Computed values

Pb6Se2SBr6 (space group C2/m) by MACE-MPA-0 (machine-learned potential) (remark: doubtful: it includes the strain energy of another functional's geometry) => energy relative to the composition-weighted average of Pb2SeBr2 and Pb2SBr2 in their R-3m forms -0.017 meV per atom